We ran hybrid DFT (HSE06) on a Si monovacancy in the vicinity of the Si0.75Ge0.25(001)/SiO2 interface with Si0.75Ge0.25 biaxially strained to the Si lattice parameter (3.5 Å from interface 1 on the Si0.75Ge0.25 side, 1×Ge + 3×Si neighbours, ε_F at the Si0.75Ge0.25 VBM, vs. Si) (remark: one site in one model; the defect moves or rebonds away from this site; not checked against measurements) and found that its formation energy, charge state +2 is 4.32 eV. We ran optB88-vdW//rev-vdW-DF2 on the reaction Cu(CH3C(CH2)CH3)* → Cu* + CH3C(CH2)CH3* on Al/Cu-terminated θ-CuAl2(101) (remark: the same calculation in rev-vdW-DF2 missed its lab check) and found that its activation energy from the adsorbed reactant is 0.54 eV. We ran r2SCAN on r2SCAN+rVV10 geometries on intact adsorbed In(NMe2)3 on a-InGaZnO4 (6.9 OH/nm²) (at a coverage of 0.86/nm²) (remark: one small patch, and a learned potential made the glass; the surface is metastable, as it has a lower form) and found that its adsorption-induced vacuum level shift ΔE_vac (relative to the surface without adsorbate) is -0.98 eV. We ran RPBE on a single Pt adatom on a pseudomorphic Ag bilayer on Pt(111) (remark: the same calculation in r2SCAN+rVV10 missed its lab check on metal adatoms; the added element's arrangement is assumed) and found that its E_b of the adatom relative to the free atom (negative = bound) is -3.155 eV. We ran DD-r2SCAN on C_O in alpha-alumina (total magnetic moment 1 μB for q = -1 and 0 μB for q = -2, metastable configuration at q = -1) (remark: such barriers missed their lab check, and real ones can be far lower) and found that its classical electron trapping barrier from configuration-coordinate potential energy curves, defect charge -1 before capture is 1.83 eV and its Marcus barrier for conduction-band electron capture by the -1 charge state is 1.78 eV. We ran HSE06-D3(BJ)//r2SCAN+rVV10 on the reaction O-H* + O-AlMeCl* → (O)2AlCl* + CH4 (later ligand exchange; following O-H* + AlMe2Cl → O-AlMeCl* + CH4; the grafted Al is bonded to one O and one OH of the surface) on hydroxyl-terminated hexagonal La2O3(0001) with a surface OH density of 10.0 nm⁻² (surface cell area 1.20 nm²) (remark: r2SCAN+rVV10 missed its lab check on barriers) and found that its activation barrier is 1.91 eV and its ΔE‡_rev (adsorbed products) is 0.91 eV. When Ir_Cd in wurtzite cadmium sulfide (at the chemical-potential limit giving the lowest formation energy, Δμ(Ir) = 0 eV, Δμ(Cd) = -0.7 eV (elemental references)) is calculated with r2SCAN+rVV10 with HSE06 band edges (remark: not checked against measurements), the defect formation energy at the valence band maximum (q = +2) is 1.25 eV, the defect formation energy at the valence band maximum (q = +1) is 1.76 eV, the defect formation energy at the valence band maximum (q = 0) is 2.83 eV, the defect formation energy at the valence band maximum (q = -1) is 5.20 eV, the defect formation energy at the valence band maximum (q = -2) is 8.20 eV and the defect formation energy with E_F halfway between the VBM and CBM is 2.83 eV. We ran PBEsol on HSE06 geometries on F on O's site next to W on Hf's site in HfZrO4 (space group Pc) (polar orthorhombic phase, Hf and Zr in alternate (001) planes, charge -1, spin 1, on the O site with 2 Hf and 1 Zr at a mean 2.11 Å, about C1 symmetry, nucleus: F with 1 Zr at 2.29 Å, 1 Hf at 2.30 Å, 1 W at 2.32 Å and 2 O at 2.52 to 2.58 Å, part of the defect, 2.32 Å from the atom with the most spin) (remark: in a test radical the isotropic part was over 25% off the all-electron value) and found that its ¹⁹F isotropic hfc constant is 46.8 MHz and its anisotropic ¹⁹F hyperfine constant b (A∥ = a + 2b) is 8.15 MHz. When a surface O atom (bonded to 2 Zr, and to Zr of the adsorbate; 0.6 Å below the adsorbate-free surface's top heavy atom; one of 2 alike) beside the adsorbed product of the step O-H* + Zr(NEtMe)4 → O-Zr(NEtMe)3* + HNEtMe on hydroxylated (001) face of monoclinic-phase ZrO2 bearing 7.5 bridging OH groups per square nanometer (at a coverage of 0.93/nm²) is calculated with HSE06 ΔSCF on r2SCAN+rVV10 geometries (remark: its lab check passed, but had no case like this; the product may have lower forms), the O 1s BE (vs. E_vac of the adsorbate-free surface, one-point calibration to experiment) is 534.67 eV and the E_B(O 1s) − E_B(substrate O 1s) is -0.38 eV. We ran rev-vdW-DF2 on a subsurface Si interstitial at the Mo(321) stepped surface (Si coverage of 1.8 atoms/nm², most favorable site 2.15 to 4.3 Å beneath the surface) (remark: this method missed its lab check on pure metals; metastable, as a structure with a displaced host atom lies over 1 eV lower) and found that its absorption energy (Si taken from solid Si, negative if exothermic) is 5.23 eV and its energy relative to the adsorbed state Si* is 6.79 eV. We ran LAK on r2SCAN geometries on an O atom (bonded to 2 In and 1 Zn at 1.93 to 2.20 Å) in amorphous multicomponent oxide with In, Ga and Zn cations in a mole ratio of 2:1:2 (defect-free, melt-quenched sample 6) (remark: such values missed their lab check; a learned potential made the glass) and found that its nuclear quadrupole coupling constant C_Q of ¹⁷O is 5.16 MHz. We ran hybrid DFT (HSE06) on Ir_As in monoclinic arsenic triselenide (at the 4e position coordinated by 3 Se atoms, mean bond length 2.43 Å, using elemental reservoirs) (remark: a lower state may be missing; a hybrid suits this metal reservoir poorly; not checked against measurements) and found that its defect formation energy at the valence band maximum (q = -3) is 5.77 eV. We ran hybrid DFT (HSE06) on the Li_i–Ga_Si center in α-quartz silica (space group P3_221, trigonal) (charge -1, spin 1/2, about C1 symmetry, nucleus: O with 1 Si at 1.57 Å and 1 Ga at 1.85 Å, 1.85 Å from the atom with the most spin) (remark: this charge is never the stable one) and found that its ¹⁷O isotropic hyperfine coupling constant is -58.2 MHz, its ¹⁷O anisotropic hfi parameter (A∥ − a)/2 is -5.92 MHz, its ¹⁷O C_Q is -4.17 MHz, its asymmetry parameter of the electric-field-gradient (EFG) tensor is 0.53, its net spin within the atom's Voronoi cell is 0.043 electrons and its s-orbital spin population in the atom's PAW sphere is 0.006 electrons. When the recoil ejection of ZnCl from the surface of originally bare wurtzite ZnO(10-10) on which O has been replaced by 2 Cl at 1.5 per nm² (outward-normal kick to the whole ZnCl group incl. shared ligands, 2 Zn-O, 1 Zn-Cl and 2 Cl-Zn bonds to the surface, Zn 2.85 Å below the highest atom, 1.34 nm² cell, 0 K) is calculated with DFT (r2SCAN), the pre-recoil average Bader net charge of the chlorine atoms bonded to it is -0.61 e, the pre-recoil average Bader net charge of the oxygen atoms bonded to it is -1.27 e and the pre-recoil average Bader net charge of the zinc atoms bonded to it is 1.25 e. We ran hybrid DFT (HSE06) on the Zr_Hf–Ti_Hf center in ferroelectric orthorhombic hafnium oxide (charge +1, spin 1/2, about C1 symmetry, nucleus: Ti with 7 O at 1.88 to 2.27 Å, part of the defect, 2.15 Å from the atom with the most spin) (remark: transition-metal guests' couplings missed their lab check; a lower, rearranged state exists; much of the isotropic part may be the PAW potential's error; the electron may be partly the host's own; the orbital term is left out, and may be large) and found that its ⁴⁷Ti principal hyperfine coupling constant (smallest in magnitude) is 2.80 MHz, its intermediate-magnitude principal value of the ⁴⁷Ti hyperfine tensor is 3.38 MHz, its ⁴⁷Ti hyperfine matrix eigenvalue with the largest absolute value is 3.77 MHz and its core-polarization contribution to the ⁴⁷Ti isotropic hyperfine coupling is -2.01 MHz. We ran DFT (r2SCAN) on hexagonal tungsten carbide (space group P-6m2, hexagonal) (structure type WC, compressive load ∥ [0001], other σ_ij = 0) and found that its transverse strain along [2-1-10] at 0.8% compressive strain is 0.1 %, its transverse strain along [2-1-10] at 2% compressive strain is 0.4 %, its transverse strain along [2-1-10] at 4% compressive strain is 0.8 %, its transverse strain along [2-1-10] at 6% compressive strain is 1.2 %, its transverse strain along [2-1-10] at 8% compressive strain is 1.7 % and its transverse strain along [2-1-10] at 10% compressive strain is 2.3 %.